First-principles data

With GW (G0W0 from r²SCAN), we obtain for a Cs2TeCl4Br2(100) slab in No. 139 (7.5 Å slab) a computed Eg of 5.27 eV.
Calculations on a Ni3Te2Se4(110) slab in No. 12 (14.4 Å slab) with HSEsol yield a computed Eg of 0.00 eV.
Calculations on IrGe2 in No. 225 with v2-sregTM yield a computed Eg of 0.00 eV.
With DFT (PBEsol), we obtain for MnPdCo5Ni in No. 38 a computed Eg of 0.00 eV.